Simulation summary

We ran DFT (PBE) on Ba4InNbO8 (C2/m) (+2% biaxial strain in the (100) plane) (remark: doubtful) and found that its electron effective mass is 2.03 m₀.